DFT results

We ran optB88-vdW//rev-vdW-DF2 on CHC(a) → CH(a) + C(a), TiN(100), N/Ti termination (remark: not checked against measurements) and found that its reaction energy (each species adsorbed separately) is 1.69 eV.

We ran ωB97M-V/C-PCM//B3LYP-D4 on the aqueous cleavage of the Si-N bond of Si(NHSiH3)(NH2)2-NHSiH3 (a cluster model of silicon nitride) by water (helped by H3PO4) (3 further explicit waters, etchant at 1 mol/L, associative path) (remark: this method missed its lab check; in ωB97M-V/SMD it lies below a neighboring minimum, so is no barrier from that side) and found that its Gibbs energy of the third transition state relative to the separated reactants (2 H transfers, 25 °C) is 24.4 kJ/mol, its Gibbs energy of the fourth transition state relative to the separated reactants (H transfer, 25 °C) is -7.4 kJ/mol and its Gibbs energy of the fifth transition state relative to the separated reactants (H transfer, 25 °C) is 5.3 kJ/mol.

We ran r2SCAN on an O vacancy filled by one H in amorphous In-Ga-Zn oxide, In:Ga:Zn atomic ratio 4:2:3 (charge state 0, H bonded to Ga (1.62 Å) and In (2.06 Å), closest O 2.36 Å away from H) (remark: a learned potential made the glass) and found that its Bader charge of H is -0.43 e.

When CH₃NH₂ on Hf/N-terminated HfN(100) is calculated with rev-vdW-DF2 (remark: this method missed its lab check on binding energies; the program warned about an electronic state), the harmonic free energy of adsorption at 10 Pa (200 °C) is 0.02 eV, the harmonic free energy of adsorption at 10 Pa (300 °C) is 0.26 eV and the harmonic free energy of adsorption at 10 Pa (400 °C) is 0.50 eV.

We ran r²SCAN+rVV10 with spin–orbit coupling on N substitutional at the S site of freestanding single-layer 2H-WS₂ (remark: such values missed their lab check) and found that its transition level above valence band (+1/0) is -0.35 eV, its transition level below conduction band (+1/0) is 2.07 eV, its transition level relative to the vacuum level (+1/0) is -6.08 eV, its transition level above valence band (0/-1) is 0.67 eV, its transition level below conduction band (0/-1) is 1.04 eV and its transition level relative to the vacuum level (0/-1) is -5.05 eV.

We ran ωB97M-V//ωB97X-D3(BJ) on the gas-phase ion-pair formation e⁻ + AsCl2(NHtBu) → AsCl2⁻ + NHtBu⁺ (rearranged) + e⁻ (remark: not checked against measurements; a ground state's spin is unsure) and found that its thermochemical threshold energy at 0 K is 5.96 eV.

We ran HSE06-D3(BJ)//r²SCAN+rVV10 on the etch step (*Si)GeH(OH)2 → *SiH + Ge(OH)2(g) (Ge(OH)2 leaving) on Si(111) covered by 1 ML H (one per top Si atom) (1.15 nm² surface cell) (remark: not checked against measurements) and found that its reaction energy (to the adsorbed products, before desorption) is 0.56 eV.

When a freestanding (001)-oriented nonpolar Pbcn HfO₂ thin film with a thickness of 5 cation layers (hkl relative to a 4.9 Å × 5.7 Å × 5.2 Å cell, unpassivated) is calculated with r²SCAN+rVV10 (remark: not checked against measurements), the spacing between cation layers 1 and 2 (counted from the surface, mean of both faces) is 2.568 Å and the spacing between cation layers 2 and 3 (counted from the surface, mean of both faces) is 2.616 Å.

We ran r²SCAN with spin–orbit coupling + Boltzmann transport with a constant mean free path on MnP-type PdGe (geometry optimized at the r²SCAN level, axis convention b < a < c) (remark: not checked against measurements) and found that its transverse orbital magnetoresistance Δρ/ρ (averaged over three axes, with field times mean free path at 100 T nm) is 1.5 %, its transverse orbital magnetoresistance Δρ/ρ (averaged over three axes, with field times mean free path at 1000 T nm) is 36 %, its longitudinal orbital magnetoresistance Δρ/ρ (averaged over three axes, with field times mean free path at 100 T nm) is 0.51 % and its longitudinal orbital magnetoresistance Δρ/ρ (averaged over three axes, with field times mean free path at 1000 T nm) is 9.6 %.

We ran PBEsol on interstitial O at the (8 9̄ 1 12)/(3 2 5̄ 1̄8) asymmetric grain boundary (64°) of hcp Ru (rank 82 among 159 sites, lowest MLIP energy first, solute density 0.8 nm⁻²) (remark: not checked against measurements) and found that its segregation energy from its most stable site in bulk Ru (negative if bound) is -1.13 eV.

We ran HSE06 on r²SCAN geometries on an O atom (bonded to 3 In and 1 Ga; 2.64 Å from the defect) at an O vacancy holding one H (charge -1; as H on metal; the missing O was bonded to 1 In and 2 Ga; nearest metals Ga at 1.8 Å, In at 2.1 Å, Ga at 2.7 Å, In at 3.2 Å and Zn at 3.3 Å) in amorphous phase of In-Ga-Zn-O with 2:1:1 cation stoichiometry (remark: such values missed their lab check; a learned potential made the glass; it may ionize in a larger cell; metals trap two of the electrons, and in HSE06 such forms are almost never as stable as charge +1; includes a lasting rearrangement of the glass) and found that its quadrupole coupling C_Q of ¹⁷O is -2.23 MHz.

When an O atom (bonded to 1 Ga and 3 Zn; 3.92 Å from the defect) at an O vacancy holding one H (charge +1; as H on metal; the missing O was bonded to 2 Ga and 1 Zn; nearest metals Ga at 1.7 Å, Zn at 2.9 Å, Ga at 3.0 Å, Zn at 3.4 Å and Zn at 3.4 Å) in amorphous Ga-Zn-O with Ga:Zn = 1:2 is calculated with LAK on r²SCAN geometries (remark: such values missed their lab check; a learned potential made the glass), the quadrupole coupling C_Q of ¹⁷O is -2.55 MHz.

When InGaZnO4 (R3m) with Zr on 11.1% of the Zn sites (1.4×10²¹ cm⁻³) (crystal with Ga and Zn in separate layers, periodic array of neutral dopants, at the undoped r2SCAN lattice, no spin-orbit coupling) is calculated with TASK on r²SCAN geometries (remark: not checked against measurements), the Fermi level above the conduction band edge (undoped host with as many electrons in rigid bands) is 1.793 eV and the density of states at the Fermi level (undoped host with as many electrons in rigid bands) is 3.1e+21 per eV per cm³.

We ran r²SCAN with spin–orbit coupling on MoSi2-type Zr₂Pd (after r2SCAN structural relaxation) and found that its ballistic conductance per area (across the (001) plane) is 0.547 ×10¹⁵ S/m², its ballistic conductance per area (across the (100) plane) is 0.609 ×10¹⁵ S/m², its ballistic conductance per area (across the (110) plane) is 0.595 ×10¹⁵ S/m², its ballistic conductance per area (across the (101) plane) is 0.604 ×10¹⁵ S/m² and its ballistic conductance per area (across the (111) plane) is 0.594 ×10¹⁵ S/m².

When a Ga atom (bonded to 5 O at 1.90 to 2.10 Å) in a-InGaZnO₄ model prepared by cooling at 270 K/ps (pristine structure from quench run 6) is calculated with LAK on r²SCAN geometries (remark: such values missed their lab check; a learned potential made the glass), the quadrupole coupling C_Q of ⁷¹Ga is -15.6 MHz.

We ran RPBE + Boltzmann transport on Zr2Al (I4/mcm) (remark: the same calculation in r2SCAN missed its lab check; the mean free path is too short for Boltzmann transport to be reliable) and found that its electron mean free path at 295 K, as ρλ over the phonon-limited resistivity (along a) is 2.49 nm, its electron mean free path at 295 K, as ρλ over the phonon-limited resistivity (along c) is 2.58 nm, its current-weighted electron mean free path at 295 K (along a) is 2.72 nm and its current-weighted electron mean free path at 295 K (along c) is 3.04 nm.

When monoclinic (P21/c) HfO2 with Ga on 12.5% of the cation sites and Nb on 12.5% of the cation sites (stress-free, one quasi-random Hf24Ga4Nb4O64 cell) is calculated with r2SCAN (remark: not checked against measurements), the mean optical permittivity is 4.74.

We ran LDA on rescaled PBEsol geometries on the (132) surface plane of Co1 Si2 (structure: fluorite (C1), reconstruction: none, vicinal to: (111), terrace termination: full Si-Co-Si layer, edge termination: lowest in PBEsol energy at mid-range μ, least coordinated atom: Si (CN 5), Si surplus over bulk and terraces: 1 per period) (remark: not checked against measurements) and found that its surface energy (chemical potentials midway between the pure elements' limits) is 2.12 J/m2.

When N at the coincidence interface of Mo(110) with N-terminated wurtzite AlN(000-1) (one solute atom per 0.84 nm², with AlN strained 1.4% and -0.6% to fit a 6:5 surface-cell match at 19.5° rotation) is calculated with RPBE (remark: not checked against measurements; an idealized interface, with no sites tried inside the AlN), the segregation energy from an interstitial site in bulk Mo (negative if bound) (most stable site) is -1.48 eV.

We ran r²SCAN-D4//ωB97X-D3(BJ) on the gas-phase dissociative ionization e⁻ + AuMe(N2) → AuMe + N2⁺ + 2 e⁻ (remark: not checked against measurements) and found that its thermochemical threshold energy at 0 K is 16.30 eV.

When the reaction NbBr5(g) + 2 SiHCl3(g) + 9/2 H2(g) → NbSi2(s) + 5 HBr(g) + 6 HCl(g) is calculated with rev-vdW-DF2 (remark: this method missed its lab check, putting depositions too far uphill), the electronic reaction energy is 6.46 eV, the reaction free energy with each gas at 1 bar (200 °C) is 3.99 eV, the reaction free energy with each gas at 1 bar (300 °C) is 3.49 eV and the reaction free energy with each gas at 1 bar (400 °C) is 3.00 eV.

We ran transition-state theory on optB88-vdW//r²SCAN+rVV10 on HfCl4 adsorbed on a full inhibitor layer of acetic acid (bound by AcOH → C2H3O2* + ½ H2; 6.7 per nm²), less one molecule per cell, on pristine Cu(111) (1.48 nm² supercell, gas pressure 10 Pa) (remark: not checked against measurements; the inhibitors move aside, over an unknown barrier; with estimated vibrations) and found that its log10 of the equilibrium fractional coverage by the intact molecule, ignoring reactions (250 °C) is 0.0.

We ran r²SCAN-D4//ωB97X-D3(BJ) on the gas-phase dissociative electron attachment e⁻ + ZrCl2Br2 → ZrCl2Br + Br⁻ (remark: not checked against measurements) and found that its thermochemical threshold energy at 0 K is 0.96 eV.

When wurtzite AlN alloyed with La at 25% of the cation sites (σ = 0, single SQS configuration, Al₃₆La₁₂N₄₈) is calculated with PBEsol (remark: not checked against measurements), the lattice constant a is 3.314 Å and the lattice constant c is 5.271 Å.

We ran r²SCAN on r²SCAN+rVV10 geometries on a C atom (in C3H8Si; bonded to 3 H and Si; one of 2 alike) of the adsorbed product of the step O-SiMe3* + H → O-SiMe2(CH2)* + H2 (earlier: SiMe3(NMe2) binds at O-H and loses NMe2 as HNMe2) on α-cristobalite SiO₂(101) surface with 4.9 single silanol groups per nm² (at a coverage of 0.61/nm²) (remark: the product may have lower forms) and found that its Bader charge of C (ground state) is -0.78 e, its Bader charge of C (with the core hole, counting its charge) is -1.41 e and its adsorbate's gain of Bader electrons with the core hole (which overstates the charge transfer) is 0.07.

We ran r2SCAN on an O atom (bonded to 3 Hf at 2.09 to 2.33 Å and 1 Ta at 2.10 Å; 2.0 Å into the amorphous HfO2 from the electrode's outer plane) in a stack of TaN(001)–amorphous HfO₂–TaN(001) junction with O added at an areal density of 4.8 nm⁻² (remark: one small model of the interface; the stack has a lower, rebuilt form) and found that its Bader charge of O (ground state) is -1.36 e and its gain of electrons on the atom with a core hole (in the bands within about 1 eV of the Fermi level) is -0.01.

When the reaction Ga (adatom) + In (top layer) → Ga (top layer) + In (adatom) (an adatom's exchange into the top layer) on bare InN(112̄0) (1.40 nm² surface cell) is calculated with transition-state theory on HSE06-D3(BJ)//r²SCAN+rVV10 (remark: not checked against measurements; its electronic state is in doubt), the log10 of the rate constant of crossing the barrier in s⁻¹ (from an intermediate, 400 °C) is 2.7, the log10 of the rate constant of crossing the barrier in s⁻¹ (from an intermediate, 550 °C) is 4.4 and the log10 of the rate constant of crossing the barrier in s⁻¹ (from an intermediate, 700 °C) is 5.6.

We ran scalar-relativistic r²SCAN on an isolated pair of neutral Ni and Bi atoms (lowest electronic state found, classical scattering by the repulsive part of the potential, Bi striking Ni at rest, by laboratory energy) (remark: not checked against measurements) and found that its nuclear stopping cross section (at 456 eV) is 734 eV Å², its nuclear stopping cross section (at 1368 eV) is 1430 eV Å², its nuclear stopping cross section (at 4561 eV) is 2680 eV Å² and its nuclear stopping cross section (at 13682 eV) is 4460 eV Å².

We ran r²SCAN+rVV10 on La–Al co-doped polar o-phase HfO₂ (Pca2_1) with La on 3.12% and Al on 3.12% of cation sites, compensated by vacancies on 1.56% of O sites (stress-free, one SQS (Hf₃₀LaAlO₆₃), homogeneous switching, polar layers become spacers and spacers become polar) (remark: not checked against measurements) and found that its energy of the reversed state relative to the start, with the dopants left in place is 20.2 meV per formula unit and its spontaneous polarization (half the charge switched along c) is 48.2 μC/cm².

We ran ωB97M-V/SMD//B3LYP-D4 on the aqueous cleavage of the Si-O bond of SiH3-OSiH3 (a cluster model of hydrogen silsesquioxane) by HF2⁻ (3 further explicit waters, etchant at 1 mol/L, associative path) (remark: this method missed its lab check; the change with temperature is unreliable) and found that its Gibbs energy barrier at 80 °C (largest rise from the reactants or any minimum reached first) is 69.8 kJ/mol and its log10 of the Eyring rate per bond in s⁻¹ (80 °C, 1 mol/L of etchant) is 2.5.

When the reaction SiBr* + H* → HBr* + Si* on Si-terminated C49-TiSi2(021) (axes a < c < b) is calculated with rev-vdW-DF2 (remark: not checked against measurements), the reaction energy (each species adsorbed separately) is 1.52 eV.

When the gas-phase dissociative ionization e⁻ + BMe(AsH3) → BMe⁺ + AsH3 + 2 e⁻ is calculated with r²SCAN-D4//ωB97X-D3(BJ) (remark: not checked against measurements; a ground state's spin is unsure), the thermochemical threshold energy at 0 K is 8.53 eV.